{"formula": "D024 TiPd3", "sg": "P63/mmc", "xc": "r²SCAN+rVV10", "density of states within about 0.4 eV of the Fermi level [states/eV per atom]": 0.436}
{"formula": "thortveitite-type Y2Si2O7", "case": "calcium atom occupying an yttrium lattice site, 1/6 substitution", "xc": "BLYP", "remark": "doubtful: it includes the strain energy of another functional's geometry", "substitution energy [eV]": 3.68}
{"formula": "MnHgSe2(11-20)", "sg": "R-3m", "case": "5.0 Å thick layer", "xc": "PBEsol", "surface energy [J/m2]": 0.54}
{"formula": "LaPtGa3(100)", "sg": "I4mm", "case": "10.8 Å thick layer", "xc": "MACE-MPA-0 (machine-learned potential)", "surface energy [J/m2]": 1.04}